With strained cells' stresses (r²SCAN+rVV10), we obtain for Bi$_{2}$CaSe$_{4}$ in R-3m, #166 (temperature: 900, bands: hse06, carriers: electrons, doping: 19) a longitudinal modulus M passed to AMSET of 66 GPa.
With strained cells' stresses (r²SCAN+rVV10), we obtain for MgBe2Te3 in Cmc21 (temperature: 900, bands: hse06, carriers: electrons, doping: 19) a longitudinal modulus M passed to AMSET of 88 GPa.
Calculations on ordered CdTe$_{0.75}$S$_{0.25}$ in Pmm2, #25 with strained cells' stresses (r²SCAN+rVV10) yield a longitudinal modulus M passed to AMSET of 65 GPa.
Calculations on hexagonal TeZn in P6$_{3}$mc, #186 (temperature: 600, bands: hse06, carriers: holes, doping: 19) with strained cells' stresses (r²SCAN+rVV10) yield a longitudinal modulus M passed to AMSET of 85 GPa.
Calculations on AgZnGaS3 in C2221 (temperature: 600, bands: hse06, carriers: holes, doping: 19) with strained cells' stresses (r²SCAN) yield a longitudinal modulus M passed to AMSET of 107 GPa.
With strained cells' stresses (r²SCAN), we obtain for HgLa$_{2}$S$_{4}$ in C2/m, #12 a longitudinal modulus M passed to AMSET of 69 GPa.
Calculations on AlCu$_{2}$InSe$_{4}$ in I-4, #82 with strained cells' stresses (r²SCAN) yield a longitudinal modulus M passed to AMSET of 102 GPa.
With strained cells' stresses (r²SCAN+rVV10), we obtain for zinc-blende AsGa in F-43m, #216 a longitudinal modulus M passed to AMSET of 139 GPa.
With strained cells' stresses (r²SCAN), we obtain for GaO in Imm2, #44 a longitudinal modulus M passed to AMSET of 135 GPa.
With strained cells' stresses (r²SCAN+rVV10), we obtain for HfLi$_{2}$MgS$_{4}$ in I-4m2, #119 a longitudinal modulus M passed to AMSET of 136 GPa.
Calculations on Ag$_{2}$CdSiTe$_{4}$ in I-4, #82 (temperature: 600, bands: hse06, carriers: holes, doping: 19) with strained cells' stresses (r²SCAN+rVV10) yield a longitudinal modulus M passed to AMSET of 66 GPa.
Calculations on BiS$_{3}$Sc in R3c, #161 with strained cells' stresses (r²SCAN+rVV10) yield a longitudinal modulus M passed to AMSET of 105 GPa.
With strained cells' stresses (r²SCAN), we obtain for Ba$_{5}$In$_{4}$S$_{7}$Te$_{4}$ in Imm2, #44 a longitudinal modulus M passed to AMSET of 55 GPa.
Calculations on Al$_{2}$N$_{2}$O$_{3}$SiSr in P2$_{1}$2$_{1}$2$_{1}$, #19 with strained cells' stresses (r²SCAN) yield a longitudinal modulus M passed to AMSET of 218 GPa.
With strained cells' stresses (r²SCAN+rVV10), we obtain for As$_{2}$Ca$_{4}$S in I-42d, #122 a longitudinal modulus M passed to AMSET of 92 GPa.
With strained cells' stresses (r²SCAN+rVV10), we obtain for chalcopyrite InLiTe$_{2}$ in I-42d, #122 a longitudinal modulus M passed to AMSET of 43 GPa.
Calculations on HgMgP$_{4}$Si$_{2}$ in I-4, #82 (temperature: 900, carriers: holes, doping: 19) with r2SCAN meta-GGA yield a longitudinal modulus M passed to AMSET of 137 GPa.
With strained cells' stresses (r²SCAN), we obtain for BaCu$_{2}$GeSe$_{4}$ in P3$_{1}$21, #152 a longitudinal modulus M passed to AMSET of 86 GPa.
Calculations on HgMgSSe in P3m1, #156 (temperature: 900, carriers: holes, doping: 19) with strained cells' stresses (r²SCAN+rVV10) yield a longitudinal modulus M passed to AMSET of 76 GPa.
Calculations on S$_{6}$Si$_{2}$Sn in C2/c, #15 with strained cells' stresses (r²SCAN+rVV10) yield a longitudinal modulus M passed to AMSET of 55 GPa.
With strained cells' stresses (r²SCAN+rVV10), we obtain for AlCuTe$_{2}$ in I-42d, #122 a longitudinal modulus M passed to AMSET of 95 GPa.
With strained cells' stresses (r²SCAN+D4), we obtain for Bi$_{2}$SSe$_{2}$ in R-3m, #166 a longitudinal modulus M passed to AMSET of 57 GPa.
Calculations on In$_{2}$SiTe in I-42d, #122 (temperature: 600, bands: hse06, carriers: electrons, doping: 19) with strained cells' stresses (r²SCAN+rVV10) yield a longitudinal modulus M passed to AMSET of 78 GPa.
With strained cells' stresses (r²SCAN+rVV10), we obtain for Ag2Ga2SeS3 in C2 a longitudinal modulus M passed to AMSET of 87 GPa.